crystal; system; functional; remark; result
CO2 adsorbed on the clean Ru(0001) surface; coverage 0.99 per nm², intact; rev-vdW-DF2; the same calculation in r2SCAN+rVV10 missed its lab check; adsorption energy E_ads (negative = exothermic) -0.50 eV
CF3COOH adsorbed on the Mo(110)(2×1)-O surface with O in threefold hollows at 1/2 ML; coverage 0.89 per nm², intact; r2SCAN+rVV10; "not checked against measurements; at best metastable, as a reacted form is lower in r2SCAN+rVV10"; adsorption energy E_ads (negative = exothermic) -1.19 eV
atomic Cl adsorbed on bare TaC(100); coverage 0.78 per nm²; r2SCAN+rVV10; this method missed its lab check; "adsorption energy E_ads (negative = exothermic) -4.05 eV; adsorption energy referenced to half a gas-phase Cl2 molecule -2.74 eV"
atomic Cl adsorbed on W(110), with half a layer of O in threefold hollows (2×1); coverage 0.88 per nm²; RPBE; not checked against measurements; "adsorption energy E_ads (negative = exothermic) -3.21 eV; adsorption energy referenced to half a gas-phase Cl2 molecule -1.92 eV"
N2 on Co(0001); -; rev-vdW-DF2; this method missed its lab check; "E_ads (negative if bound) -0.58 eV; formation energy (reference species: NH3(g), H2(g)) 1.11 eV"
trisilylamine adsorbed on amorphous Al2O3 with 7.2 F per nm²; coverage 0.90 per nm², intact; ωB97M-V//r2SCAN+rVV10; "not checked against measurements; one small patch, and a learned potential made the glass; the surface is metastable, as it has a lower form"; adsorption energy E_ads (negative = exothermic) -1.36 eV
Cu(111) slab with adsorbed atomic Zn; -; optB88-vdW//rev-vdW-DF2; the same calculation in rev-vdW-DF2 missed its lab check; "E_ads (negative if bound) -1.07 eV; ΔEf (reference: Zn(s)) -0.02 eV"
H2O2 adsorbed on β-Si3N4(0001) with 6.0 OH and 6.0 NH per nm²; coverage 0.67 per nm², intact; r2SCAN+rVV10; "not checked against measurements; the surface is metastable, as it has a lower form"; adsorption energy E_ads (negative = exothermic) -0.74 eV